Simulation summary

surface of H3C–Si(O)–Si–SH dimers at a strain of +1%; Quantum ESPRESSO (PBE, equivalent core); ΔBE(Si 2p, left atom): 0.59 eV; Si 2p core-level shift of the right atom: 0.38 eV
H2N–Si(μ-CH2)Si–SH dimer; Quantum ESPRESSO (PBE, equivalent core); ΔBE(Si 2p, left atom): 0.74 eV; Si 2p core-level shift of the right atom: 0.71 eV
Si–O–Si(NH) dimer capped with H2N (left) and OH (right) at −1% applied strain; VASP (PBE, half hole); ΔBE(Si 2p, left atom): 1.57 eV; Si 2p core-level shift of the right atom: 1.93 eV
HS–Si(O)–CH2–Si(O)–NH2 dimers at +0.5% strain; VASP (PBE, half hole); ΔBE(Si 2p, left atom): 1.38 eV; Si 2p core-level shift of the right atom: 1.10 eV